Calculated properties

When a (112̄0)-oriented ZnGeCSe surface (R3m) (slab thickness = 7.1 Å) is calculated with DFT (PBE), the mean distance to the nearest neighbour is 2.075 Å, the distance between the film's outermost nuclei is 6.459 Å and the shortest distance between two atoms is 1.894 Å.
We ran HSE06 hybrid DFT on the (110) facet of galena (lead sulfide) (slab thickness = 4.2 Å) and found that its ionization potential is 5.32 eV. Experimentally, PbS (Fm-3m) has an ionisation energy of 5 eV (photoemission threshold).
When rutile-type calcium bromide is calculated with r2SCAN meta-GGA, the energy of formation is -2.42 eV per atom. In experiments on CaBr2 (Pnnm), the formation enthalpy is -2.359 eV/atom.
When a neutral Pb vacancy defect (Vac_{Pb}) in Pb₂TiTaO₆ (P4/mmm) (supercell size: 30 atoms) is calculated with r2SCAN meta-GGA, the density of states within about 0.4 eV of the Fermi level is 0.150 states/eV per atom.
When TaNb3S8 (Cmmm) is calculated with DFT (PBEsol), the density of states within about 0.4 eV of the Fermi level is 0.525 states/eV per atom.
When Si-site As (As_{Si}) in Ta₄C₃Si (P6₃/mmc) (25% As substitution) is calculated with DFT (PBEsol), the density of states within about 0.4 eV of the Fermi level is 0.358 states/eV per atom.
When a (110)-oriented β-tin surface (I4₁/amd) (slab thickness = 12.4 Å) is calculated with RPBE, the surface energy is 0.40 J/m². Measurements on Sn (I41/amd) find a mean surface energy of 0.68 J/m² (at the melting point).
When a neutral Si vacancy defect (Vac_{Si}) (next to 5 Si and 5 W) in W₂MoSi₆ (C2/m) (27 atoms per supercell, pure elements as reference) is calculated with r2SCAN+SOC (remark: doubtful: it includes the strain energy of another functional's geometry), the defect formation energy is 2.82 eV.
When a sheet of Ga3Te2Se is calculated with revPBE (remark: doubtful: it includes the strain energy of another functional's geometry), the energy of formation is -0.45 eV per atom.
We ran PBE+D3(BJ) on AlGa₂B₃N₃P₃ (P6̄2m) (remark: doubtful: the gap is so narrow that the bands may be inverted) and found that its hole mass (harmonic mean over directions) is 0.221 m_e.
We ran PBE+rVV10L on a (001)-oriented Nb₃Mo₄ surface (C2/m) (slab thickness = 21.3 Å) (remark: doubtful: it includes the strain energy of another functional's geometry) and found that its surface energy is 3.26 J/m².
When a (112̄0)-oriented ordered MgCl₁.₅Br₀.₅ surface (P6̄m2) (slab thickness = 4.3 Å) is calculated with DFT (PBEsol), the surface energy is 0.07 J/m².
We ran DFT (PBE) on a (110)-oriented ordered Sc₀.₅Al₀.₅N surface (P4/mmm) (slab thickness = 8.6 Å) (remark: doubtful: it includes the strain energy of another functional's geometry) and found that its surface energy is 0.91 J/m².
When Zr-site Nb (Nb_{Zr}) (8-fold site) in ordered Zr₀.₇₅Ti₀.₂₅O₂ (I4̄2m) (1 in every 12 substituted) is calculated with r2SCAN meta-GGA, the substitution energy is 3.31 eV.
When neutral H in an interstitial position (Hᵢ) in CdZnW₂O₈ (P2) (24 atoms per supercell, pure elements as reference) is calculated with DFT (PBE) (remark: doubtful: it includes the strain energy of another functional's geometry), the defect formation energy is 1.20 eV.
We ran rev-vdW-DF2 on an isolated sheet of molybdenum ditelluride (P2₁/m) (thickness 1 layer) (remark: doubtful: the average over energy may be far from the value at the Fermi level itself, and can even change the other way) and found that its density of states within about 0.2 eV of the Fermi level is 0.229 states/eV per atom.